First-principles data

optB88-vdW gives AuInClBr in Amm2, no. 38 a formation energy of -0.60 eV atom⁻¹.
rev-vdW-DF2 predicts that GeBiSbS$_{4}$ in R3m, no. 160 has a directional harmonic mean hole mass ⟨1/m$_{h}$*⟩⁻¹ of 0.407 m_0.
r²SCAN predicts that AuAg$_{9}$In$_{2}$ in Cmmm, no. 65 has a mean atomic volume of 18.0 Å³/atom.
PBE predicts that BeZn$_{2}$S$_{2}$Te in Imm2, no. 44 has a theoretical band gap of 1.30 eV.